Computed values

## α-Si3N4 [P31c], vanadium (V, which isn't a vacancy) on Si's site, on the 6c site with 4 N neighbours at a mean 1.74 Å
hybrid DFT (HSE06) results
remark: this method missed its lab check
maximum stable charge state: 1 e

## LaAlO₃ (amorphous), reaction La-O + H2O → La-OH + H-O of one molecule with one La-O bond, at one 2.5 Å bond picked as typical, with the attacked La bonded to 8 O, and the leaving O to 1 Al and 3 La at angles of 92°, 98° and 104° to the bond, before the molecule comes
r2SCAN+rVV10 results
remark: a learned potential made the glass
Bader effective charge of the La being attacked: 2.16 e
AIM charge on the departing oxygen atom: -1.51 e

## aqueous conversion of [Pb(C6H4N3)(H2O)4]⁺ (square pyramidal, singlet, ligand bound by 1 ring N) to [Pb(C6H4N3)(H2O)6]⁺ (capped octahedral, singlet, ligand bound by 1 ring N), balanced by liquid water; ligand, in any protonation state: benzotriazole
ωB97M-V/SMD//B3LYP-D4 with 12 explicit outer waters and a learned potential's vibrations results
remark: not checked against measurements; unsure by about 10 kJ/mol; a structure keeps a stray imaginary mode
ΔG° at 25 °C: 5.0 kJ mol⁻¹

## a-InGaZnO₄ obtained at a quenching rate of 270 K ps⁻¹, O atom (bonded to 2 In, 1 Ga and 1 Zn; 3.45 Å from the defect) at an O vacancy (charge 0; the missing O was bonded to 2 In, 1 Ga and 1 Zn; nearest metals Ga at 1.6 Å, In at 1.9 Å, Zn at 2.0 Å, In at 2.3 Å and In at 3.6 Å)
LAK on r2SCAN geometries results
remark: such values missed their lab check; a learned potential made the glass
nuclear quadrupole coupling constant C_Q of ¹⁷O: -0.75 MHz

## Cl-terminated Si(001)-(2×1), reaction PH3(g) + Cl* → PH2* + HCl(g) (exchange with a surface group; the two bonds swap partners) at a surface Ge atom next to Ge, 2.36 nm² slab cell
ωB97M-V//r2SCAN+rVV10 results
remark: not checked against measurements; includes a rearrangement after desorption
energetic span of the reaction path, desorption included (largest rise from any state to a later one): 0.81 eV

## clean (110) surface of molybdenum, Mo(CO)6 adsorbed on a full inhibitor layer of acetylacetone (enol) (bound by Hacac → C5H7O2* + ½ H2; 3.3 per nm²), less one molecule per cell,, lateral cell area: 1.54 nm²
transition-state theory on r2SCAN+rVV10 results
remark: not checked against measurements; with estimated vibrations
activation energy for molecular desorption from the Arrhenius equation at 250 °C: 0.41 eV
lg(A/s⁻¹) for desorption of the undissociated molecule, T = 250 °C: 16.4
log10 of the molecular desorption rate constant in s⁻¹ at 150 °C: 11.5
log10 of the molecular desorption rate constant in s⁻¹ at 250 °C: 12.5
log10 of the molecular desorption rate constant in s⁻¹ at 350 °C: 13.1

## Nb adatom on free-standing graphene with a hexavacancy (one six-membered ring missing) whose 6 rim atoms are replaced by N, in its adsorbed configuration
r2SCAN+rVV10 results
remark: this method missed its lab check
perpendicular distance from the mid-plane of the sheet: 0.00 Å

## polar Pca2₁ orthorhombic Hf₀.₇₅Zr₀.₂₅O₂, fully relaxed at zero stress, one Hf₂₄Zr₈O₆₄ special quasirandom structure, uniform switching path that exchanges the polar and spacer layers
r2SCAN+rVV10 results
mean anion displacement relative to the cations: 0.573 Å
effective charge per anion over the polarisation reversal path: -1.95 e

## gaseous Mo(CO)2(N2)⁻, doublet, anion of: dicarbonyl(dinitrogen)molybdenum
r2SCAN-D4//ωB97X-D3(BJ) results
electronic energy of the S = 3/2 state relative to the S = 1/2 state: 0.44 eV

## breakup of surface-bound Ta(CH₃O)N into surface-bound Ta(CH₃O) and N fragments on (101̄1)-oriented, N-terminated epsilon-phase TaN
harmonic transition-state theory on r2SCAN+rVV10//rev-vdW-DF2 results
remark: the same calculation in rev-vdW-DF2 missed its lab check on barriers; the saddle has no imaginary mode on a rigid slab
log₁₀ of the forward rate constant k_f (s⁻¹) at 200 °C: -2.4
log₁₀ of the forward rate constant k_f (s⁻¹) at 300 °C: 0.3
log₁₀ of the forward rate constant k_f (s⁻¹) at 400 °C: 2.2
log₁₀(k_−1/s⁻¹), reverse step, per site with θ = 1 for each reacting adsorbate, T = 300 °C: 8.7

## rutile TiO₂, (101) film strained 50% of the way to the lattice of RuO2, space group P21/c, the ideal rutile cell's axes
DFT-PBEsol results
remark: the same calculation in PBEsol on the r2SCAN+rVV10 structure missed its lab check
ε_∞,aa: 7.46
b-axis optical permittivity: 7.35
electronic (ion-clamped) permittivity along c: 8.81

## pristine (110) surface of NiAl, reaction [C6H6N]* + Hf(NMe2)4 → NMe2* + [C6H6N]Hf(NMe2)3 (Hf(NMe2)4 = tetrakis(dimethylamido)hafnium) at a full inhibitor layer of aniline (bound by aniline → C6H6N* + ½ H2; 4.3 per nm²), supercell area 0.92 nm², p_gas = 10 Pa
transition-state theory on optB88-vdW//r2SCAN+rVV10 results
remark: not checked against measurements; an inhibitor lifts off the surface, over an unknown barrier; from a constrained structure, not a true saddle; its electronic state is in doubt; the final products' energy is unknown; with estimated vibrations
log10 of the site-normalised net rate (s⁻¹) at 150 °C, parallel reactions not considered: -50.6
log10 of the site-normalised net rate (s⁻¹) at 250 °C, parallel reactions not considered: -42.2
log10 of the site-normalised net rate (s⁻¹) at 350 °C, parallel reactions not considered: -36.5

## Ge(100)-(2×1):H,OH (one of each per dimer, OH at the same end of every dimer in a row), band of the bend of OH bonded to Ge (4 modes per cell), lateral cell size 1.3 nm²
DFT-PBEsol results
remark: not checked against measurements
integrated IR absorption intensity per cell, polarised along the surface normal: 130 km/mol

## an isolated pair of neutral S and Pb atoms, lowest electronic state found, spin-unrestricted
scalar-relativistic MP2 results
remark: unlike r2SCAN's
number of spin-up minus spin-down electrons with the atoms 0.45 Å apart: 2

## gaseous 1,3-cyclohexadiene (chd), C atom (bonded to H and 2 C; C-C 1.34 to 1.50 Å; one of 2 alike), single molecule in vacuum
HSE06 ΔSCF on r2SCAN+rVV10 geometries results
C 1s photoelectron peak position on a vacuum-referenced binding-energy scale calibrated with one experimental line: 289.99 eV
C 1s binding energy shift relative to C bonded to 4 H in gas-phase CH₄: -0.85 eV

## α-cristobalite SiO₂(101) with OSiMe3 and OH coverages of 2.4 and 2.4 nm⁻², F atom (in CHF2; bonded to C; one of 2 alike) of reacted CF2 (turned into CHF2 (with H from the slab, on C)), adsorbed at a surface density of 0.61 × 10¹⁴ per cm²
PBEsol ΔSCF on r2SCAN+rVV10 geometries results
remark: not checked against measurements; one of several forms of this termination; other products may be lower
F 1s CLS vs. C-bonded F in gas-phase CF₂: -3.39 eV

## gaseous AlCl2Br⁻, doublet, anion of: bromodichloroaluminium
ωB97X-D3(BJ) results
harmonic vibrational frequency of mode 1 of 6 (ascending order): 105 cm^-1
harmonic vibrational frequency of mode 2 of 6 (ascending order): 113 cm^-1
harmonic vibrational frequency of mode 3 of 6 (ascending order): 173 cm^-1
harmonic vibrational frequency of mode 4 of 6 (ascending order): 335 cm^-1
harmonic vibrational frequency of mode 5 of 6 (ascending order): 424 cm^-1
harmonic vibrational frequency of mode 6 of 6 (ascending order): 459 cm^-1

## orthorhombic LuSi [#63], Si vacancy (VSi)
DFT (r2SCAN) results
relaxation volume in a 192-site supercell: -0.2 Å³
shortest vacancy–Si distance: 2.45 Å

## Sc-doped monoclinic Hf₀.₅Zr₀.₅O₂ (P21/c) with Sc on 12.5% of cation sites and charge-compensating vacancies on 3.12% of O sites, in-plane cell vectors of the polar phase's (001) plane scaled by +2% biaxial strain, own orientation of lowest energy, one special quasi-random Hf₁₄Zr₁₄Sc₄O₆₂ cell
r2SCAN+rVV10 results
average AIM (Bader) charge of Sc: 2.11 e
average AIM (Bader) charge of Hf: 2.71 e
average AIM (Bader) charge of Zr: 2.68 e
average AIM (Bader) charge of O: -1.35 e

## cubic CoSi [#198], Si randomly substituted for Co, defect-to-lattice-site ratio 3.1:100, corresponding to 6% of the cobalt positions
LDA on PBEsol geometries results
density of states at the Fermi level: 0.39 states/(eV atom)

## clean α-Al₂O₃(0001) slab, surface Al atom (bonded to 3 O, and to N of the adsorbate; 0.4 Å above the adsorbate-free surface's top heavy atom) beside reacted trisilylamine (split into H8NSi3 (on Al and O) and H (on Al)), adsorbed at a surface density of 0.73 × 10¹⁴ per cm²
r2SCAN ΔSCF on r2SCAN+rVV10 geometries results
remark: its lab check passed, but had no case like this; its calibration, in a metal, may not carry over; other products may be lower
Al 2p3/2 core-level binding energy (CLBE, from the surface's pre-adsorption vacuum level, aligned to one measured peak): 78.52 eV

## baddeleyite-type HfO₂, complex formed by a H interstitial and Ti substituting for Hf (Hᵢ–Ti_Hf), charge 0, spin 1/2, about C1 symmetry, nucleus: Hf with 7 O at 2.05 to 2.25 Å, 3.4 Å from the atom with the most spin
hybrid DFT (HSE06) results
remark: hardly checked against measurements for such a metal; the isotropic part lacks core polarization
Hf-177 isotropic HFCC: 4.39 MHz
dipolar ¹⁷⁷Hf hyperfine coupling constant T (A∥ = a_iso + 2T): 0.17 MHz

## amorphous Ga₂O₃ with one O atom replaced by F, O site, first coordination shell in the undefected structure: 3 Ga at 1.84, 1.84, 1.91 Å
HSE06 (relaxed in HSE06) results
remark: a learned potential made the glass; not checked against measurements; one site in one model; may include the glass's own relaxation; the ion has left its site, so it's more like an interstitial near a neutral vacancy
(+/−) charge transition level below the CBM: 0.44 eV

## isolated neutral P–Zn diatomic system, lowest state found, head-on (180° c.m. scattering), c.m. energies
scalar-relativistic ωB97M-V results
remark: not checked against measurements
turning-point distance for a collision energy of 1 eV: 1.837 Å
turning-point distance for a collision energy of 3 eV: 1.667 Å
turning-point distance for a collision energy of 10 eV: 1.432 Å
turning-point distance for a collision energy of 30 eV: 1.178 Å
turning-point distance for a collision energy of 100 eV: 0.899 Å
turning-point distance for a collision energy of 300 eV: 0.690 Å

## charge-compensated Al/Ce co-doped polar orthorhombic HfO₂ (Pca2_1) with Al on 6.25% and Ce on 3.12% of cation sites and vacancies on 1.56% of O sites, zero stress, single Hf₂₉Al₂CeO₆₃ SQS, single domain, axis 1 ∥ long axis, axis 3 ∥ P (fluorite reference)
DFT (r2SCAN) results
remark: not checked against measurements
e33: -1.41 C/m2
e31: -1.72 C/m2
e32: -1.39 C/m2
e15: -0.23 C/m2
e24: 0.69 C/m2

## gas-phase DEA reaction InBr₂I + e⁻ → InBr₂⁻ + I
r2SCAN-D4//ωB97X-D3(BJ) results
remark: not checked against measurements
thermochemical threshold at 0 K: -0.67 eV

## the reaction Ru(dmpd)2* → Ru(CH3C(CH)CHC(CH2)CH3)(dmpd)* + H* on Ru(10-15), dmpd: 2,4-dimethylpentadienyl
r2SCAN+rVV10//rev-vdW-DF2 results
remark: the same calculation in rev-vdW-DF2 missed its lab check
activation barrier relative to the adsorbed reactant: 0.04 eV
apparent activation barrier, referenced to the gas-phase reactant: -5.30 eV

## CNH₂–ScSi(010) adsorption system (scandium/silicon surface termination, Miller indices in the c < a < b setting)
r2SCAN+rVV10//rev-vdW-DF2 results
remark: the same calculation in rev-vdW-DF2 missed its lab check; the program warned about an electronic state
formation energy w.r.t. CH₄(g) + NH₃(g) + H₂(g): 1.96 eV

## the gas-phase dissociation Me2NNH2 → CH3N(CH2)NH2 + H, parent molecule: 1,1-dimethylhydrazine
B2GP-PLYP-D3(BJ)//ωB97X-D3(BJ) results
remark: not checked against measurements
D_0: 3.85 eV

## substitutional As impurity at a lattice site 1.2 Å beneath the (110) surface of Rh, relaxed As position: off-site
RPBE on rescaled rev-vdW-DF2 geometries results
remark: the same calculation in rev-vdW-DF2 missed its lab check on pure metals
substitutional impurity formation energy (μ_As set by gaseous AsH₃ minus 3/2 H₂, μ_Rh by bulk solid Rh): -1.54 eV
E_segr from a like site at 5.2 Å depth to this site (negative if exothermic): -1.03 eV

## gas-phase dissociative ionization e⁻ + SnMe3(SiCl3) → SnMe2(SiCl3) + CH3⁺ + 2 e⁻
PBE0-D3(BJ)//ωB97X-D3(BJ) results
remark: not checked against measurements
thermochemical threshold at 0 K: 12.82 eV

## a 5-layer stack of WS2 in AbA BcB AbA CaC AcA stacking, sites lettered from the bottom, anions in capitals
DFT (LDA) results
remark: not checked against measurements
lattice constant (fixed at the monolayer value): 3.131 Å
change in electrostatic potential from the bottom vacuum to the top vacuum: 77.9 mV
out-of-plane 2D polarization (positive upward): 0.690 pC/m